Simulation summary

## W_In with added H near the a-Al2O3/a-In3GaZn2O8 interface, 2.5 Å deep in a-In3GaZn2O8, measured from interface 1
HISS results
remark: one site in one model; one charge is only metastable; the glass itself may hold the carrier; includes a wider rearrangement of the stack; the same calculation in HSE06 missed its lab check
(+2/+1) charge transition level above the VBM of amorphous In3GaZn2O8: 3.38 eV

## N on O's site with added H near the interface of amorphous HfO2 on amorphous In3GaZn2O8, 6.4 Å into the amorphous In3GaZn2O8 from interface 1
HISS results
remark: one site in one model; a metastable level in HSE06; the passivant doesn't stay bonded at the defect; the same calculation in HSE06 missed its lab check
(+1/0) charge transition level above the VBM of amorphous In3GaZn2O8: 1.56 eV